Computed values

At the SevenNet-l3i5 (machine-learned potential) level, the platinum palladium silicide PtPdSi (P-62m) shows a formation energy of -0.70 eV/atom.

According to AM05, Pb3ZnSeTe3 (R3m) has a formation energy of -0.24 eV/atom.